Simulation summary

When an In atom (with a share of the trapped electrons; neighbours O at 2.12, 2.33 and 2.40 Å; H at 2.43 Å; nearest metal In at 2.84 Å; 1.89 Å from the defect) at an O vacancy holding one H (charge -1; as H on metal; the missing O was bonded to 3 In and 1 Zn; nearest metals In at 1.9 Å, Zn at 2.3 Å, In at 2.3 Å, In at 2.5 Å and In at 3.7 Å) in non-crystalline In–Ga–Zn oxide with [In]:[Ga]:[Zn] = 5:1:3 is calculated with LAK on r2SCAN geometries (remark: such values missed their lab check, which had only other elements; a learned potential made the glass; it may ionize in a larger cell; metals trap two of the electrons, and in HSE06 such forms are almost never as stable as charge +1), the quadrupole coupling C_Q of ¹¹⁵In is -420 MHz and the field-gradient asymmetry η is 0.55.
When an In atom (bonded to 5 O at 2.05 to 2.31 Å) in amorphous InGaZnO₄ generated with a cooling rate of 3 K/ps (pristine structure from quench run 1) is calculated with HSE06 on r2SCAN geometries (remark: such values missed their lab check, which had only other elements; a learned potential made the glass; the sign means little, as η is near 1), the quadrupole coupling C_Q of ¹¹⁵In is -289 MHz.
We ran LAK on r2SCAN geometries on an In atom (bonded to 5 O; 3.68 Å from the defect) at an O vacancy holding two H (charge 0; as two H on metals; the missing O was bonded to 4 In; nearest metals In at 1.9 Å, In at 2.2 Å, In at 2.4 Å, In at 2.4 Å and Ga at 3.4 Å) in non-crystalline In–Ga–Zn oxide with [In]:[Ga]:[Zn] = 3:1:2 (remark: such values missed their lab check, which had only other elements; a learned potential made the glass) and found that its quadrupole coupling C_Q of ¹¹⁵In is -85 MHz.
We ran r2SCAN on an In atom (bonded to 5 O; 3.98 Å from the defect) at an O vacancy holding two H (charge +2; as one H on metal and a hydroxyl; the missing O was bonded to 2 In, 1 Ga and 1 Zn; nearest metals Ga at 1.7 Å, In at 2.2 Å, Zn at 2.6 Å, In at 2.7 Å and Ga at 3.7 Å) in non-crystalline In–Ga–Zn oxide with [In]:[Ga]:[Zn] = 1:3:2 (remark: such values missed their lab check, which had only other elements; a learned potential made the glass) and found that its quadrupole coupling C_Q of ¹¹⁵In is -91 MHz and its field-gradient asymmetry η is 0.20.
We ran HSE06 on r2SCAN geometries on an In atom (bonded to 5 O at 2.10 to 2.32 Å) in amorphous In-Ga-Zn oxide (In:Ga:Zn = 10:1:1) (defect-free, quenched sample 4) (remark: such values missed their lab check, which had only other elements; a learned potential made the glass) and found that its quadrupole coupling C_Q of ¹¹⁵In is -120 MHz.
We ran r2SCAN with semicore states on an In atom (bonded to 5 O at 2.05 to 2.29 Å) in non-crystalline In–Ga–Zn oxide with [In]:[Ga]:[Zn] = 2:1:2 (pristine structure from quench run 1) (remark: such values missed their lab check, which had only other elements; a learned potential made the glass) and found that its quadrupole coupling C_Q of ¹¹⁵In is -176 MHz.
When an In atom (bonded to 6 O; 3.93 Å from the defect) at interstitial H (charge -1; as H on metal; nearest metals In at 1.9 Å, In at 1.9 Å, In at 2.1 Å, In at 3.0 Å and In at 3.2 Å) in a-InZnO (In:Zn = 5:1) is calculated with LAK on r2SCAN geometries (remark: such values missed their lab check, which had only other elements; a learned potential made the glass; usually not the lowest form at this charge), the quadrupole coupling C_Q of ¹¹⁵In is 198 MHz.
We ran LAK on r2SCAN geometries on an In atom (bonded to 6 O; 2.76 Å from the defect) at interstitial H (charge -1; as H on metal; nearest metals Zn at 1.6 Å, In at 1.9 Å, Zn at 2.4 Å, Zn at 2.7 Å and In at 2.8 Å) in a-InZnO (In:Zn = 1:1) (remark: such values missed their lab check, which had only other elements; a learned potential made the glass; usually not the lowest form at this charge) and found that its quadrupole coupling C_Q of ¹¹⁵In is -205 MHz.